formula; space group; functional; a-axis length [Å]; unit-cell edge length b [Å]; c-axis lattice parameter [Å]; volumetric mass density [g/cc]; mean NN distance [Å]; ∠(a, c) of the conventional cell [degrees]
ordered W0.5Mo0.5N; C2/m; PBE; 12.50; 2.854; 7.581; 12.61; 2.173; 116.0